According to r2SCAN+rVV10, MgRu2Se5 (C2/m) has an E_form of -0.6 eV/atom.

At the DFT (r2SCAN) level, VWSi2 (Ibam) shows an E_form of -0.1 eV/atom.

According to HSE06+D3, vanadium diselenide (VSe2) (Pa-3) has an E_form of -1.0 eV/atom.

At the r2SCAN+rVV10 level, CuSeS3 (C2) shows an E_form of 0.0 eV/atom.